normal Ga-O bond in the near-interface region of SiO$_{2}$ on the polar faces of GaN, 0.0 Å into the GaN from interface 1, the Ga face, (0001), of GaN against SiO2, total charge 0, reaction: Ga-O + H2O → Ga-OH + H-O / hybrid DFT (HSE06) (remark: one path at one site in one model; not checked against measurements) / initial-state energy, E$_{IS}$, with the lone neutral site and H$_{2}$O in the gas phase as the energy zero -1.26 eV / energy at the top of the minimum-energy path relative to the unreacted neutral site and isolated H$_{2}$O -1.12 eV
cubic diamond (C), complex of substitutional aluminum and substitutional tin (Al$_{\mathrm{C}}$–Sn$_{\mathrm{C}}$), charge 0, spin 1/2, about Cs symmetry, nucleus: C with 4 C at 1.52 to 1.55 Å, 4.19 Å from the atom with the most spin / r²SCAN on HSE06 geometries / site spin magnetisation (Voronoi-cell integration) 0.010 electrons
ordered Ga$_{0.75}$Al$_{0.25}$P (P$\bar{4}$3m, #215), chromium incorporated on the gallium sublattice (Cr$_{\mathrm{Ga}}$), ordered alloy / r²SCAN with HSE06 band edges (remark: this method missed its lab check) / max. stable charge state q 1 e / q$_{min}$ (lowest stable charge state) -2 e
HfC (Fm-3m), dissolved Au, rich limits set by the pure elements or spontaneous vacancies, ignoring other compounds / PBEsol on r²SCAN geometries (remark: the same calculation in r2SCAN missed its lab check) / equilibrium activation energy Q for diffusion via C vacancies in the Hf-rich limit, measured from its lowest-energy site 3.62 eV / activation energy for C-vacancy-mediated diffusion at equilibrium under C-rich conditions, referenced to the most stable site 4.84 eV
layered hexagonal (held flat) GaN with Zn on 8.33% of the cation sites and Si on 8.33% of the cation sites, clamped to the wurtzite phase's (0001) plane at +2% biaxial strain, one quasi-random Ga40Zn4Si4N48 cell / r²SCAN+rVV10 (remark: not checked against measurements) / relative energy with respect to the wurtzite film 459.7 meV per formula unit
Y-doped m-HfO$_{2}$ (P21/c), 6.25 cat% Y, with 1.56% compensating O vacancies, in-plane cell vectors of the polar phase's (001) plane scaled by +2% biaxial strain, own orientation of lowest energy, one special quasi-random Hf$_{30}$Y$_{2}$O$_{63}$ cell / DFT (LDA) (remark: not checked against measurements) / ΔE relative to the polar Pca2_1 film -69.6 meV per formula unit
HCO on Ru(0001) at an initial Cp coverage of 1.3 nm⁻², periodic surface cell of 1.59 square nanometres / r²SCAN+rVV10//rev-vdW-DF2 (remark: the same calculation in rev-vdW-DF2 missed its lab check on clean surfaces; an adsorbed state may be short-lived; the clean surface's cell may differ in width) / ΔE$_{ads}$ relative to the clean surface (positive = weaker adsorption) 0.01 eV
near-interfacial O_i defect in an a-HfO$_{2}$/a-InGaZnO$_{4}$ stack, 0.0 Å into the amorphous HfO2 from interface 1, bonded to 2 O at charge +2, bonded to 1 Ga + 1 Hf + 1 Zn at charge -2, Fermi level at the VBM of amorphous InGaZnO4, against O2 molecules / hybrid DFT (HSE06) (remark: one site in one model; includes a wider rearrangement of the stack; the defect moves or rebonds away from this site; not converged with the cell's size; its depth differs with its charge; not checked against measurements) / defect formation energy in charge state -2 3.64 eV
bixbyite In2O3 (Ia-3), Sc on In's site, C2-symmetric In site, charge +2, no free-carrier scattering, 1e20 defects/cm³ / HSE06 (partly with r²SCAN force constants) + T-matrix and Boltzmann transport (remark: the same calculation in r2SCAN missed its lab check on dopants that give free carriers; the defect's scattering is probably a little low) / suppression of the phonon thermal conductivity at room temperature 11 % / thermal resistivity increment ΔW (300 K) 9.6 m K/kW
molybdenum silicide (Mo$_{3}$Si) (Pm$\bar{3}$n, #223), freestanding [110]-oriented nanowire, 0.43 nm in diameter,, 7 atoms/cell, cell formula Mo$_{5}$Si$_{2}$ / PBEsol on rescaled r²SCAN geometries (remark: functionals differ widely on its moments) / maximum magnetic moment per atomic site 0.00 μ_B
clean Rh(111), C atom (in C4H13NSi2; bonded to 3 H and Si; one of 4 alike) of reacted SiMe3(NHSiMe3) (split into C4H13NSi2 (on Rh) and 2 × CH3 (on Rh)), 1.01 nm⁻² coverage / PBEsol ΔSCF on r²SCAN+rVV10 geometries (remark: not checked against measurements; other products may be lower; the hole is probably overscreened in this small cell) / core-level C 1s binding-energy shift (relative to C bonded to 3 H and Si in gaseous SiMe3(NHSiMe3), after adding the adsorbate-free surface's work function) -0.15 eV
monoclinic Ga$_{2}$O$_{3}$, complex of sulfur incorporated on the oxygen sublattice and an oxygen vacancy (S$_{\mathrm{O}}$–V$_{\mathrm{O}}$), 3-fold Ga-coordinated O site (mean distance 1.91 Å) and 3-fold Ga-coordinated O site (mean distance 1.87 Å), total magnetic moment 1 μB for q = +1 and 0 μB for q = 0, metastable configuration for q = +1 / DD-r²SCAN (remark: one charge is never the lowest (negative U)) / transition level ε(+/0) measured from the VBM 2.77 eV / transition level ε(+/0) measured down from the CBM 2.77 eV
4H-CSi, complex of arsenic incorporated on the silicon sublattice and hydrogen in an interstitial position (As$_{\mathrm{Si}}$–H$_{\mathrm{i}}$), Si site with quasi-cubic stacking, spin magnetic moments of 1 μB in the +1 charge state and 0 μB in the 0 charge state, with the +1 state in a metastable atomic configuration / HSE06 + one-dimensional multiphonon theory (remark: one charge is never the lowest (negative U); such values missed their lab check badly, and real capture can be far faster) / direct multiphonon hole capture cross-section at room temperature, charge state 0 2.5e-16 cm² / direct multiphonon hole capture cross-section at 150 K, charge state 0 3.5e-16 cm² / direct multiphonon hole capture cross-section at 450 K, charge state 0 2e-16 cm² / C$_{p}$ (300 K, direct multiphonon capture, defect charge q = 0 before capture) 2.2e-09 cm³/s / thermal activation energy of σ$_{p}$ near 300 K, hole capture by the defect in charge state 0 -0.01 eV
wurtzite AlN(0001) capacitor with short-circuited Pt(111) electrodes, 8 cation planes thick, fcc Pt strained to fit the film, single domain, with 1/3 F added for each outermost cation at its top interface, polarized away from the top interface, at the interface that the polarization points toward / r²SCAN+rVV10 (remark: not checked against measurements; an interface reacted) / distance along the interface normal from the film's last cations to the 1st electrode layer 2.36 Å / corrugation of the electrode plane nearest the film 0.15 Å / electrode Bader charge (half nearest the interface) -6.92 e/nm² / mean Bader charge q$_{Bader}$ of the film's outermost N -2.36 e / furthest extent of the film's nitrogen beyond its last cation layer towards the electrode -0.63 Å
quartz (O$_{2}$Si) (P3$_{2}$21, #154), complex of tin incorporated on the silicon sublattice and a silicon vacancy (Sn$_{\mathrm{Si}}$–V$_{\mathrm{Si}}$), net magnetization 1 μB (q = -1), 0 μB (q = -2), metastable geometry for q = -2 / HISS (remark: the same atoms are lower as another defect; it has rearranged away from the named sites; one vibration describes it poorly; the carrier changes its orbital on the way; from an extrapolated curve; such barriers missed their lab check, and real ones can be far lower) / classical hole-capture energy barrier from the crossing of the configuration-coordinate curves, initial charge -2 1.31 eV
YF$_{3}$(010) slab, reaction Y* + 3 F* + 2 Si(CH3)3(OCH3)(g) → Y vacancy + YF(OCH3)2(g) + 2 SiF(CH3)3(g) at a top Y atom (originally bonded to 8 F), in-plane supercell area: 1.66 nm2 / ωB97M-V//r²SCAN+rVV10 (remark: r2SCAN+rVV10 missed its lab check on which materials etch) / overall ΔE per removed atom 6.75 eV
gas-phase reaction MnCp(CO)2(CNMe) → MnCp(CO)(CNMe) + CO, CNMe: methyl isocyanide / ωB97M-V//PBE0-D3(BJ) (remark: this method missed its lab check; unsure, as CCSD(T) disagrees) / Gibbs energy change on reaction at 700 K and 1 bar 38 kJ mol⁻¹
D0₂₃-ZrAl$_{3}$(110) (Al-terminated) with an adlayer of O atoms, periodic surface cell of 1.47 square nanometres / RPBE//rev-vdW-DF2 (remark: not checked against measurements; lies above a mixture of thinner and denser layers in rev-vdW-DF2) / average formation energy per adsorbate at a coverage of 4.1 nm⁻², relative to gas-phase O$_{2}$ -3.85 eV / average formation energy per adsorbate at a coverage of 6.1 nm⁻², relative to gas-phase O$_{2}$ -3.85 eV
N on O's site with added H near the interface of amorphous Al2O3 on amorphous InGa3Zn2O8, 6.3 Å into the amorphous InGa3Zn2O8 from interface 1 / TASK (remark: one site in one model; a metastable level in HSE06; the glass itself may hold the carrier; includes a wider rearrangement of the stack; the same calculation in HSE06 missed its lab check) / +2/+1 trap level above the valence band edge of amorphous InGa$_{3}$Zn$_{2}$O$_{8}$ 0.51 eV
amorphous InZnO_x (In/Zn = 1/5), In atom (with a share of the trapped electrons; neighbours O at 2.13, 2.20, 2.24, 2.39 and 2.42 Å; nearest metal Zn at 2.60 Å; 3.0 Å from the defect) at interstitial H (charge -1; as a hydroxyl; nearest metals Zn at 2.5 Å, Zn at 2.5 Å, Zn at 2.6 Å, Zn at 2.7 Å and In at 2.9 Å) / r²SCAN ΔSCF (remark: not checked against measurements; a learned potential made the glass; it may ionize in a larger cell; metals trap two of the electrons, and in HSE06 such forms are almost never as stable as charge +1; includes a lasting rearrangement of the glass; without the cell's charged background, about 0.2 eV higher per unit of positive charge) / ΔE$_{B}$(In 3d) with respect to the pristine-film In average -0.57 eV
CoSi2 (Fm-3m), dissolved Sb, rich limits set by the pure elements or spontaneous vacancies, ignoring other compounds / RPBE on r²SCAN geometries (remark: not checked against measurements; a lower, disordered structure isn't counted; this route is in doubt) / equilibrium activation energy for diffusion by the interstitial mechanism, relative to its most stable site (Co-rich limit) 4.61 eV / equilibrium activation energy for diffusion by the interstitial mechanism, relative to its most stable site (Si-rich limit) 3.99 eV
InAl3As4 (P-43m), Sn on As's site, an ordered alloy / DD-RSH-CAM / minimum Sn–Al interatomic distance in charge state +1 2.62 Å / distance of the Sn atom from the lattice site, charge +1 0.24 Å / minimum Sn–Al interatomic distance in charge state 0 2.60 Å / distance of the Sn atom from the lattice site, charge 0 0.09 Å
zinc-blende GaP (F-43m), Zn on Ga's site next to interstitial H, charge -1, spin 1/2, about Cs symmetry, nucleus: P with 1 H at 1.51 Å, 3 Ga at 2.34 to 2.58 Å and 1 Zn at 2.42 Å, 2.58 Å from the atom with the most spin / r²SCAN on HSE06 geometries (remark: this charge is never the stable one) / site spin magnetisation (Voronoi-cell integration) 0.093 electrons
Si dangling-bond site (neighbours: two C, one O) near the SiO$_{2}$-on-3C-SiC(001) interface, 0.8 Å into the 3C-SiC from interface 1, total charge 0, reaction: Si• + H2 → Si-H + H / RPBE (remark: one path at one site in one model; no saddle lies above both ends; the same calculation in HSE06 missed its lab check) / energy of the transition state with respect to the neutral dangling bond plus free H$_{2}$ 1.88 eV